{"compound": "Sc3Rh5Si2", "space_group": "P4/mbm", "method": "r2SCAN", "D(E_F) [per eV per atom]": 0.26}
{"compound": "BaAg6Sb2", "space_group": "P4/mmm", "method": "r2SCAN", "lightness in the CIE L*a*b* color space": 74, "CIE a*": -3, "CIELAB b*": -2, "C*": 3}
{"compound": "BaPb2Ti2O7", "space_group": "R32", "method": "r2SCAN", "V_zz(Ti) [×10²¹ V/m²]": 3.11, "asymmetry parameter of the electric field gradient at Ti": 0.00, "Ti quadrupolar coupling constant C_Q (absolute value) [MHz]": 18.6, "highest NQR transition frequency for Ti [MHz]": 3.98}
{"compound": "La3Ir2Pd2Sn4", "space_group": "Immm", "method": "r2SCAN", "Fermi-level density of states g(E_F) in the presence of SOC [per eV per atom]": 0.54}
{"compound": "Zr4Bi2AsP", "space_group": "P-3m1", "method": "r2SCAN", "V_zz(Bi) [×10²¹ V/m²]": -14.0, "asymmetry parameter of the electric field gradient at Bi": 0.00, "Bi quadrupolar coupling constant C_Q (absolute value) [MHz]": 143, "highest NQR transition frequency for Bi [MHz]": 23.8, "V_zz(As) [×10²¹ V/m²]": 1.15, "asymmetry parameter of the electric field gradient at As": 0.00}
{"compound": "KSe3", "space_group": "C2", "method": "r2SCAN+rVV10", "ΔE_hull [meV/atom]": 67, "E_coh [eV atom⁻¹]": 2.80, "crystal density [g cm⁻³]": 3.77}
{"compound": "Zr2GeSi", "space_group": "P21/m", "method": "r2SCAN", "lightness in the CIE L*a*b* color space": 74, "CIE a*": 3, "CIELAB b*": 3, "C*": 4}
{"compound": "C22H22MnN8O6S2", "space_group": "P-1", "method": "r2SCAN+rVV10", "bulk modulus [GPa]": 14}
{"compound": "Ba4U3O10", "space_group": "C2", "method": "HSE06", "theoretical band gap [eV]": 1.71}
{"compound": "PdGaAl", "space_group": "I4mm", "method": "r2SCAN", "Pd 4d orbital occupancy per atom": 9.3, "normalized first moment of the occupied Pd 4d projected density of states about E_F [eV]": -4.26, "Ga 4s orbital occupancy per atom": 1.1, "normalized first moment of the occupied Ga 4s projected density of states about E_F [eV]": -7.04, "Ga 4p orbital occupancy per atom": 2.2, "normalized first moment of the occupied Ga 4p projected density of states about E_F [eV]": -4.45}
{"compound": "Au2Am(SO4)4", "space_group": "C2/m", "method": "r2SCAN", "Am-site μ_spin magnitude (incl. SOC) [μB]": 5.41, "total spin magnetic moment with spin-orbit coupling [μB per formula unit]": 6.83}
{"compound": "ScMn4Pd15", "space_group": "P4/mmm", "method": "r2SCAN", "average Bader charge of Sc [e]": 1.67, "average Bader charge of Mn [e]": 0.97, "average Bader charge of Pd [e]": -0.37}
{"compound": "Zr2O3", "space_group": "Pnma", "method": "r2SCAN", "electron effective mass m* [m₀]": 0.50}
{"compound": "La2Al3Si2", "space_group": "C2/m", "method": "r2SCAN", "D(E_F) [per eV per atom]": 0.41}
{"compound": "AgTa2Se2S4", "space_group": "C2/m", "method": "HSE06", "highest Ag on-site moment magnitude within atom-centered spheres [μB]": 0.17, "highest Se on-site moment magnitude within atom-centered spheres [μB]": 0.16, "highest S on-site moment magnitude within atom-centered spheres [μB]": 0.11}
{"compound": "BaMgAg2Zn2", "space_group": "P-3m1", "method": "r2SCAN", "hyperbolic window width [eV]": 0.00, "average imaginary part of the interband relative permittivity (800–2500 nm)": 29}
{"compound": "Rb2SrZn3F12", "space_group": "R-3m", "method": "HSE06", "theoretical E_g (one spin channel) [eV]": 8.00}
{"compound": "Pd2SbTe3", "space_group": "P-3m1", "method": "r2SCAN", "real part of the dielectric function at 633 nm": -16, "imaginary part of the dielectric function at 633 nm": 21}
{"compound": "PbInMoF6", "space_group": "P-31c", "method": "r2SCAN+U", "magnetic Curie temperature [K]": 0.88, "molecular-field ordering temperature [K]": 1.1, "θ_CW [K]": 1.1, "total magnon bandwidth W_mag [meV]": 0.25, "spin stiffness D [meV Å²]": 1.4, "exchange stiffness constant A_ex [pJ/m]": 0.01}
{"compound": "Mn2PtAuSb2", "space_group": "R3m", "system": "121Sb Mössbauer resonance", "method": "r2SCAN", "average Mössbauer isomer shift (IS) referenced to InSb [mm/s]": 0.50}
{"compound": "ErCo2Si2", "space_group": "I4/mmm", "method": "r2SCAN", "erbium 5d density of states at the Fermi energy per eV per erbium atom": 0.43, "cobalt 3d density of states at the Fermi energy per eV per cobalt atom": 0.54, "silicon 3p density of states at the Fermi energy per eV per silicon atom": 0.17}
{"compound": "CrRhO4", "space_group": "I41md", "method": "r2SCAN+U", "D(E_F) [per eV per atom]": 0.15}
{"compound": "Y2FeAl3", "space_group": "P63/mmc", "method": "r2SCAN", "average Bader charge of Y [e]": 1.43, "average Bader charge of Fe [e]": -1.21, "average Bader charge of Al [e]": -0.55}
{"compound": "Eu2PI", "space_group": "R-3m", "method": "r2SCAN+rVV10", "K/μ": 1.42, "longitudinal sound velocity [km/s]": 3.35, "shear sound velocity [km/s]": 2.02, "mean sound speed [km/s]": 2.23, "Debye temperature θ_D [K]": 211, "minimal lattice thermal conductivity (k_min) [W/(m·K)]": 0.42}
{"compound": "ThPtAl4Ge2", "space_group": "R-3m", "method": "r2SCAN", "average Bader charge of Th [e]": 1.69, "average Bader charge of Pt [e]": -4.58, "average Bader charge of Al [e]": 1.88, "average Bader charge of Ge [e]": -2.31}
{"compound": "CrGe", "space_group": "Amm2", "method": "r2SCAN", "distance between nearest chromium atoms [angstrom]": 2.48, "shortest Cr–Ge bond length [angstrom]": 2.54}
{"compound": "Cs2CeHo2S6", "space_group": "C2/m", "method": "r2SCAN+rVV10", "average volume of cesium atoms by Bader partitioning [Å^3]": 37.3, "average volume of cerium atoms by Bader partitioning [Å^3]": 18.4, "average volume of holmium atoms by Bader partitioning [Å^3]": 15.3, "average volume of sulfur atoms by Bader partitioning [Å^3]": 33.2}
{"compound": "C30H28N2O14Zn3", "space_group": "P-1", "method": "r2SCAN+rVV10", "single-crystal elastic constant C24 [GPa]": -4.9, "single-crystal elastic constant C25 [GPa]": 0.0, "single-crystal elastic constant C26 [GPa]": 1.0, "single-crystal elastic constant C34 [GPa]": -12.0, "single-crystal elastic constant C35 [GPa]": -0.1, "single-crystal elastic constant C36 [GPa]": -7.8}
{"compound": "LiTl(IO3)4", "space_group": "P-1", "method": "HSE06", "theoretical direct gap E_g^dir [eV]": 3.72, "theoretical electronic band gap E_g with SOC included [eV]": 3.70, "theoretical min. direct gap (incl. SOC) [eV]": 3.72}
{"compound": "Ti5Mn4In", "space_group": "P4/mmm", "method": "r2SCAN", "titanium 3d density of states at the Fermi energy per eV per titanium atom": 0.52, "manganese 3d density of states at the Fermi energy per eV per manganese atom": 0.61, "indium 5s density of states at the Fermi energy per eV per indium atom": 0.014, "indium 5p density of states at the Fermi energy per eV per indium atom": 0.19}
{"compound": "Sr2Au2Zn3", "space_group": "C2/m", "method": "r2SCAN", "single-crystal elastic constant C11 [GPa]": 73.2, "single-crystal elastic constant C12 [GPa]": 45.2, "single-crystal elastic constant C13 [GPa]": 29.9, "single-crystal elastic constant C22 [GPa]": 92.5, "single-crystal elastic constant C23 [GPa]": 56.4, "single-crystal elastic constant C33 [GPa]": 84.0}
{"compound": "U2N2Se", "space_group": "P-3m1", "method": "r2SCAN", "U-site μ_spin magnitude (incl. SOC) [μB]": 1.40}